Compound & Functional & Compression modulus [GPa] \\
\hline
skutterudite iridium triphosphide & r²SCAN & 183 \\